An N atom (in N2O; bonded to N and O) of reacted N2O (turned into CH3N2O (with CH3 from the slab, on Si)) on α-cristobalite SiO2(101) with 4.9 Si-CH3 per nm² (coverage 0.61 per nm²) was studied in r2SCAN ΔSCF on r2SCAN+rVV10 geometries (remark: its lab check passed, but had no case like this; other products may be lower; less sure, as electrons probably drifted into a level that the hole pulls down), where its core-level N 1s binding energy (from the vacuum level of the adsorbate-free surface, calibrated to one measured line) equals 407.08 eV.

Within PBEsol ΔSCF on r2SCAN+rVV10 geometries, a surface N atom (bonded to 2 H and Si, and to B of the adsorbate; 0.9 Å below the adsorbate-free surface's top heavy atom) beside reacted B2H6 (rearranged) on amorphous Si3N4 with 4.3 NH2 and 4.3 NH per nm² (coverage 0.86 per nm²) (remark: its lab check passed, but had no case like this; one small patch, and a learned potential made the glass; the surface is metastable, as it has a lower form; other products may be lower) is found to have a core-level N 1s binding energy (from the vacuum level of the adsorbate-free surface, calibrated to one measured line) of 403.98 eV and a core-level N 1s binding-energy shift (relative to the substrate's own line) of 2.81 eV.

An N atom (in C8H25N4Sn; bonded to 2 C and Sn, and to Hf of the surface) of reacted Sn(NMe2)4 (turned into C8H25N4Sn (with H from the slab, on Hf and O)) on a-HfO2 functionalized with OH at 6.7 groups/nm² (coverage 0.84 per nm²) was studied in HSE06 ΔSCF on r2SCAN+rVV10 geometries (remark: its lab check passed, but had no case like this; one small patch, and a learned potential made the glass; other products may be lower), where its core-level N 1s binding energy (from the vacuum level of the adsorbate-free surface, calibrated to one measured line) equals 402.81 eV.

An N atom (bonded to 2 H and C) of gaseous (3-aminopropyl)triethoxysilane (APTES) (isolated molecule) was studied in RPBE ΔSCF on r2SCAN+rVV10 geometries, where its core-level N 1s binding energy (from the vacuum level, calibrated to one measured line) equals 404.51 eV and its core-level N 1s binding-energy shift (relative to N bonded to 3 H in gaseous NH3) equals -1.01 eV.

An N atom (in C3H8N; bonded to 2 C, and to Al of the surface) of the adsorbed product of the step Hf(NEtMe)4 → Hf(NEtMe)3* + NEtMe* on clean α-Al2O3(0001) surface (coverage 0.73 per nm²) was studied in r2SCAN ΔSCF on r2SCAN+rVV10 geometries (remark: its lab check passed, but had no case like this; the product may have lower forms), where its core-level N 1s binding energy (from the vacuum level of the adsorbate-free surface, calibrated to one measured line) equals 401.41 eV.

A surface N atom (bonded to 2 H and Si, and to Mo of the adsorbate; 0.1 Å below the adsorbate-free surface's top heavy atom; N-Si 1.80 Å, N-adsorbate Mo 2.35 Å) beside intact adsorbed MoO2Cl2 on Si(100)(2×1) with 0.5 ML NH2 and 0.5 ML H paired on each dimer, with NH2 confined to one side of the row (coverage 0.85 per nm²) was studied in PBEsol ΔSCF on r2SCAN+rVV10 geometries (remark: its lab check passed, but had no case like this; at best metastable, as a reacted form is lower), where its core-level N 1s binding energy (from the vacuum level of the adsorbate-free surface, calibrated to one measured line) equals 403.12 eV.

Within r2SCAN ΔSCF on r2SCAN+rVV10 geometries, a surface N atom (bonded to 5 Ti, and to C of the adsorbate; 0.4 Å above the adsorbate-free surface's top heavy atom) beside intact adsorbed tBuCOOH on bare (100) face of TiN (coverage 0.86 per nm²) (remark: its lab check passed, but had no case like this; at best metastable, as a reacted form is lower) is found to have a core-level N 1s binding energy (from the Fermi level, calibrated to one measured line) of 397.44 eV, a core-level N 1s binding-energy shift (relative to the substrate's own line) of 0.23 eV, an initial-state part of the N 1s shift (relative to the substrate's own line) of -0.06 eV and a final-state (screening) part of the N 1s shift (relative to the substrate's own line) of 0.29 eV.

A surface N atom (bonded to 4 Al; 0.1 Å below the adsorbate-free surface's top heavy atom) beside reacted CF2 (split into CF (on Al and N) and F (on Al)) on bare (10-10) face of AlN (coverage 1.08 per nm²) was studied in HSE06 ΔSCF on r2SCAN+rVV10 geometries (remark: its lab check passed, but had no case like this; other products may be lower), where its core-level N 1s binding energy (from the vacuum level of the adsorbate-free surface, calibrated to one measured line) equals 401.08 eV and its core-level N 1s binding-energy shift (relative to the substrate's own line) equals -0.04 eV.

An N atom (bonded to 2 C and Zr; one of 2 alike) of intact adsorbed Zr(NMe2)4 on half-monolayer (2×1) phase of O in triply coordinated sites on Mo(110) (coverage 0.89 per nm²) was studied in PBEsol ΔSCF on r2SCAN+rVV10 geometries (remark: its lab check passed, but had no case like this; partly dissociated, with a bond stretched by over 18%; the hole is probably overscreened in this small cell), where its core-level N 1s binding energy (from the Fermi level, calibrated to one measured line) equals 398.15 eV.

Within r2SCAN ΔSCF on r2SCAN+rVV10 geometries, an N atom (bonded to 2 H and N, and to Ga of the surface; donating 2 H bonds to O) of intact adsorbed N2H4 on a-InGaZnO4 functionalized with OH at 6.9 groups/nm² (coverage 0.86 per nm²) (remark: its lab check passed, but had no case like this; one small patch, and a learned potential made the glass; the surface is metastable, as it has a lower form) is found to have a core-level N 1s binding energy (from the vacuum level of the adsorbate-free surface, calibrated to one measured line) of 405.13 eV.